We ran optB88-vdW on rev-vdW-DF2 geometries on an ordered monolayer of the thiol C12H26S (R-SH → RS* + ½ H2, R = dodecyl) on adsorbate-free Cu(100) surface (3.94 molecules per nm², 1 per cell) (remark: this kind of calculation missed its lab check; without the metal adatoms that real thiolates bind; such changes were mostly too negative; noisy by about 0.05 eV) and found that its change in work function on coating is -1.46 eV.

We ran transition-state theory on HSE06-D3(BJ)//r2SCAN+rVV10 on the reaction HfCl4 → HfCl3* + Cl* at a full inhibitor layer of (dimethylamino)trimethylsilane (bound by SiMe3(NMe2) + H* → SiC3H9* + C2H7N; 2.8 per nm²) on Cu2O(100) slab with 5.6 bridge-bonded OH per nm² (native Cu oxide model) (1.43 nm² cell, gas at 10 Pa) (remark: not checked against measurements; with estimated vibrations) and found that its Arrhenius activation energy of the reaction from the adsorbed state (250 °C) is 1.05 eV, its log10 of the rate constant of the reaction from the adsorbed state in s⁻¹ (250 °C) is 0.9 and its log10 of the reaction probability per collision (250 °C) is -11.9.

We ran ωB97M-V//ωB97X-D3(BJ) on gaseous GeH2FCl (name: chlorofluorogermane) (remark: not checked against measurements) and found that its adiabatic ionization energy is 11.46 eV, its adiabatic electron affinity is 0.64 eV and its anion vertical detachment energy is 2.87 eV.

We ran PBEsol on r2SCAN geometries on Ta2AlC [P6_3/mmc, no. 194] and found that its formation energy (against diamond) is -0.58 eV/atom.

We ran hybrid DFT (HSE06) on the SiO2/4H-SiC(11-20) interface with one nearby C atom replaced by Si (2.0 Å into the 4H-SiC from interface 2, at a site bonded to 4 Si) (remark: one site in one model; a metastable level; this method missed its lab check; includes rebonding) and found that its vertical level above valence band of 4H-SiC (charge +1 to 0) is 1.48 eV, its relaxation energy after the vertical transition (charge +1 to 0) is 0.90 eV, its vertical level above valence band of 4H-SiC (charge 0 to +1) is 0.09 eV, its relaxation energy after the vertical transition (charge 0 to +1) is 0.49 eV and its mass-weighted displacement ΔQ between the charge states (+1/0) is 3.6 amu^½ Å.

We ran PBEsol ΔSCF on r2SCAN+rVV10 geometries on a C atom (bonded to 3 H and C; one of 3 alike) of intact adsorbed AlEt3 on amorphous SiO2 with a surface OH density of 4.1 nm⁻² (coverage 0.69 per nm²) (remark: not checked against measurements; one small patch, and a learned potential made the glass; the surface is metastable, as it has a lower form; at best metastable, as a reacted form is lower) and found that its core-level C 1s binding-energy shift (relative to C bonded to 3 H and C in gaseous AlEt3) is -0.76 eV.

When triethylaluminium adsorbed on a full inhibitor layer of (dimethylamino)trimethylsilane (bound by SiMe3(NMe2) → SiC5H14N* + ½ H2; 1.9 per nm²) on bare Ru(0001) (1.57 nm² cell) is calculated with r2SCAN+rVV10 (remark: not checked against measurements; the inhibitors move aside, over an unknown barrier), the molecular adsorption energy (negative if bound) is -0.87 eV.

We ran ωB97X-D3(BJ) on gaseous MoCl(OMe) (name: chloro(methoxo)molybdenum) and found that its zero-point energy is 1.158 eV, its lowest harmonic wavenumber is 66 cm-1 and its highest harmonic wavenumber is 3120 cm-1.

When the first transition state in the aqueous cleavage of the Sn-O bond of Sn(OH)3-OIn(OH)2(H2O) (a cluster model of an oxide of In, Ga, Zn or Sn, such as IGZO or ITO) by F⁻ (3 further explicit waters, etchant at 1 mol/L, a path on which the metal first binds the new group; at this point: Sn-F forms) is calculated with B3LYP-D4/C-PCM, the Sn-O distance (bond to the leaving group) is 2.146 Å, the magnitude of the imaginary frequency is 112 cm-1, the Sn-F distance (forming bond) is 2.822 Å and the angle between the forming bond and the bond to the leaving group is 62 degrees.

We ran DFT (r2SCAN) on an O atom (bonded to 2 In and 2 Zn; 3.58 Å from the defect) at an O vacancy (charge 0; the missing O was bonded to 1 In and 3 Zn; nearest metals In at 1.2 Å, Zn at 2.0 Å, Zn at 2.4 Å, Zn at 2.8 Å and Zn at 3.3 Å) in amorphous InGaZnO_x (In/Ga/Zn molar ratio 3/1/1) (remark: such values missed their lab check; a learned potential made the glass) and found that its quadrupole coupling C_Q of ¹⁷O is -1.88 MHz and its field-gradient asymmetry η is 0.41.

When F trapped at a vacancy of N in Ti2N [P42/mnm] (F next to 6 Ti, including the vacancy's formation, F taken from F2 gas, removed N referred to the pure element) is calculated with PBEsol on rescaled r2SCAN geometries (remark: not checked against measurements), the solution energy (without zero-point energy) is 1.25 eV and the solution energy (with zero-point energy from r2SCAN) is 1.28 eV.

When O-vacancy defect in a-In-Ga-Zn-O of metal composition In:Ga:Zn = 10:1:1 (atomic) (177-atom sample no. 6) is calculated with hybrid DFT (HSE06) (remark: a learned potential made the glass; not checked against measurements; corrected for the glass's own relaxation), the long-range migration barrier from the deepest site (charge +2) is 1.03 eV.

When a C atom (bonded to 3 H and C; C-C 1.53 Å) of intact adsorbed GaEt3 on Mo(110), with half a layer of O in threefold hollows (2×1) (coverage 0.89 per nm²) is calculated with r2SCAN on r2SCAN+rVV10 geometries (remark: at best metastable, as a reacted form is lower), the Bader charge of C (ground state) is -0.02 e, the Bader charge of C (with the core hole, counting its charge) is -1.09 e and the adsorbate's gain of Bader electrons with the core hole (which overstates the charge transfer) is 0.29.

We ran r2SCAN with HSE06 band edges on Ca on Pb's site in PbZrO3 [Pbam] (on the 4h site with 8 O neighbours at a mean 2.73 Å) (remark: a charge may not be stable; may be too deep; the host's gap is unsure; the carriers probably lie mostly on the host's atoms; the carriers may be the host's own) and found that its transition level above valence band (0/-2) is 3.70 eV and its transition level below conduction band (0/-2) is 0.15 eV.

We ran RPBE//rev-vdW-DF2 on the reaction Nb(N(CH3)2)5(g) + 2 SiH3N(CH3)2(g) → NbSi2(s) + 7 CH3NCH2(g) + 13/2 H2(g) (remark: this method missed its lab check, putting depositions too far uphill) and found that its electronic reaction energy is 5.51 eV, its reaction free energy with each gas at 1 bar (200 °C) is -2.81 eV, its reaction free energy with each gas at 1 bar (300 °C) is -4.26 eV and its reaction free energy with each gas at 1 bar (400 °C) is -5.73 eV.

When the N-for-O substitution in amorphous In-Ga oxide with 1 In to every 1 Ga (at an O site originally bonded to Ga at 1.85 Å, Ga at 1.88 Å, Ga at 2.04 Å) is calculated with HSE06 (relaxed in HSE06) (remark: a learned potential made the glass; not checked against measurements, and a related check on crystals missed; the RPA puts such levels lower in energy; one site in one model), the transition level below conduction band (+1/-1) is 0.49 eV.

We ran r2SCAN-D4//ωB97X-D3(BJ) on the gas-phase dissociative electron attachment e⁻ + CH2(SiMe3)2 → CH2SiMe3⁻ + SiMe3 (parent molecule: bis(trimethylsilyl)methane) (remark: not checked against measurements) and found that its thermochemical threshold energy at 0 K is 2.92 eV.

When the (100)-oriented 180° domain wall in tetragonal PbTi0.833Hf0.167O3 (one random arrangement of 180 sites) is calculated with r2SCAN+rVV10, the lattice constant a (of a single domain) is 3.924 Å and the lattice constant c (of a single domain) is 4.155 Å.

When a substrate-free HfO2 film 2 cation layers thick, cut parallel to the (101) plane of the tetragonal P42/nmc crystal (indexed on a 3.6 × 3.6 × 5.2 Å cell, with 4 × (O replaced by 2 F) on each face per 45 Å² cell) is calculated with r2SCAN+rVV10 (remark: not checked against measurements; the film left that phase as it relaxed, and what it became depends on the search; the phase may yet survive in DFT), the effective coordination number in cation layer 1 (counted from the surface, mean of both faces) is 6.0.

When the gas-phase reaction Al(CH3)3 + Si(O)(OSiH3)3 → Al(CH2)(CH3)2 + Si(OH)(OSiH3)3 (second reactant: a molecular model of a non-bridging oxygen, which is an Si-O radical; surface modeled: silica) is calculated with ωB97X-D3(BJ), the C-H distance (reacting bond in the first reactant) is 1.10 Å, the C-H Mayer bond order (reacting bond in the first reactant) is 0.94, the Hirshfeld charge on the Al in the first reactant is 0.59 e and the Hirshfeld charge on the C at the reaction site in the first reactant is -0.32 e.

When the reaction [C2H3O2]* + Hf(NMe2)4 → NMe2* + [C2H3O2]Hf(NMe2)3* (Hf(NMe2)4 = tetrakis(dimethylamido)hafnium) at a full inhibitor layer of acetic acid (bound by AcOH → C2H3O2* + ½ H2; 5.6 per nm²), less one molecule per cell, on TiN(100) (clean surface) (1.78 nm² cell, gas at 10 Pa) is calculated with transition-state theory on r2SCAN+rVV10 (remark: not checked against measurements; with estimated vibrations), the log10 of the reverse rate constant in s⁻¹ (250 °C) is 10.6.

When a Ga atom (bonded to 5 O; 2.92 Å from the defect) at interstitial H (charge -1; as H on metal; nearest metals Ga at 1.5 Å, Ga at 2.7 Å, Ga at 2.9 Å, Ga at 3.1 Å and Ga at 3.4 Å) in Ga2O3 in the amorphous state is calculated with DFT (r2SCAN) (remark: not checked against measurements; a learned potential made the glass; usually not the lowest form at this charge; without the cell's charged background, about 0.2 eV higher per unit of positive charge; with the core hole its sign may differ), the initial-state Ga 1s binding-energy shift (relative to its element's mean in the defect-free film) is -0.13 eV and the initial-state Ga 1s binding-energy shift (relative to the same atom without the defect) is 0.05 eV.

We ran a collision-limit estimate on r2SCAN-D4//PBE0-D3(BJ) with Lindemann falloff on the gas-phase reaction BH3 → BH2 + H (remark: not checked against measurements) and found that its log10 of an upper bound on the rate constant in s⁻¹ (300 °C, in 100 Pa of N2) is -26.8.

When the gas-phase reaction MoOF4 + SiH(NH2)3 → MoH(O)F3 + SiF(NH2)3 (second reactant: a molecular model of a hydride on nitride; surface modeled: silicon nitride) is calculated with transition-state theory with Eckart tunneling on PW6B95-D3(BJ)//ωB97X-D3(BJ) (remark: not checked against measurements; another of the model's groups binds in the highest saddle, which may lie too low), the log10 of the rate constant in cm³ molecule⁻¹ s⁻¹ (100 °C, high-pressure limit) is -17.5, the log10 of the rate constant in cm³ molecule⁻¹ s⁻¹ (200 °C, high-pressure limit) is -17.3, the log10 of the rate constant in cm³ molecule⁻¹ s⁻¹ (300 °C, high-pressure limit) is -17.1 and the log10 of the rate constant in cm³ molecule⁻¹ s⁻¹ (400 °C, high-pressure limit) is -17.0.

When the reaction Si2H6(g) → Si2H5* + H* (dissociative adsorption) at the two atoms of one dimer (bare Si and bare Si) on otherwise Br-covered Si(001)-2×1 (2.36 nm² cell) is calculated with rev-vdW-DF2//r2SCAN+rVV10 (remark: r2SCAN+rVV10 missed its lab check on barriers), the activation barrier (from the adsorbed state) is 0.22 eV, the transition-state energy (relative to the separated reactants) is -0.35 eV, the reverse barrier is 1.85 eV and the overall barrier (largest rise from any state to a later one) is 0.22 eV.

We ran rev-vdW-DF2 on an ordered monolayer of the carboxylic acid C12H24O3 (R-COOH → RCOO* + H*, R = 11-hydroxyundecyl, H* on a surface anion) on bare m-WO3(001) surface (1.84 molecules per nm², 1 per cell) (remark: this kind of calculation missed its lab check; such tilts were far too large; protons moved, so the layer isn't quite the equation's product) and found that its tilt of the tails from the surface normal is 71 degrees.

When CH2NH* → CH2N* + H* on Hf/N-terminated HfN(100) is calculated with harmonic transition-state theory on RPBE//rev-vdW-DF2 (remark: the program warned about an electronic state), the log10 of the forward rate constant in s⁻¹ (200 °C) is -2.9, the log10 of the forward rate constant in s⁻¹ (300 °C) is -0.1, the log10 of the forward rate constant in s⁻¹ (400 °C) is 1.9, the log10 of the backward rate constant in s⁻¹ (300 °C, per site at unit coverages) is -1.6 and the log10 of the reaction probability per collision from the gas (300 °C) is -4.5.

We ran RPBE on r2SCAN geometries on Cu diffusion via vacancies in Ta [Im-3m, no. 229] (on Ta's site, paired with a vacancy of Ta) (remark: the same calculation in r2SCAN missed its lab check on differences between solutes) and found that its activation energy of diffusion with equilibrium vacancies is 3.56 eV and its activation energy of diffusion at a fixed vacancy concentration is 0.61 eV.

When anatase TiO2 with 2 Ga for Ti and 2 Sb for Ti in 8 formula units (lowest arrangement found, stress-free, space group P2, the ideal anatase cell's axes a ≤ b, single domain at 0 K and fixed strain) is calculated with DFT (PBEsol) (remark: the same calculation in r2SCAN+rVV10 missed its lab check), the lowest principal static permittivity is 14.1, the middle principal static permittivity is 19.8 and the highest principal static permittivity is 28.0.

When one Ne atom on free-standing graphene with a divacancy whose 4 rim atoms are replaced by O is calculated with HSE06-D3(BJ) on r2SCAN+rVV10 geometries (remark: r2SCAN+rVV10 missed its lab check on the few such cases measured; partly strain, at r2SCAN+rVV10's lattice constant), the energy relative to the free gas (at the transition state for passing through) is 2.75 eV and the barrier to pass through the sheet from its physisorption well is 2.79 eV.

We ran RPBE on rescaled rev-vdW-DF2 geometries on a single Ge-for-Mo substitution 4.1 Å under the terminating Si plane of Mo3Si(110) (remark: the same calculation in rev-vdW-DF2 missed its lab check on pure metals) and found that its substitution energy (Ge taken from solid Ge, Mo returned to solid Mo) is 1.69 eV.

When Si substituting for Ga in InGaZnO4 [P2/m, no. 10] (Ga and Zn ordered in rows, charge +1, atom: O with 1 Si at 1.64 Å and 2 Zn at 2.04 Å, 1.6 Å from the defect) is calculated with HSE06 ΔSCF on r2SCAN geometries (remark: such values missed their lab check), the core-level O 1s binding-energy shift (relative to the same site in the perfect crystal) is 0.91 eV and the core-level O 1s binding-energy shift (relative to the mean over O's sites in the perfect crystal) is 0.97 eV.